DFT results

compound  space group  case  functional  density of states within about 0.2 eV of the Fermi energy [states/eV per atom]
A15 niobium-three-tin  Pm-3n, No. 223  +2% uniaxial strain along [111]  rSCAN  1.317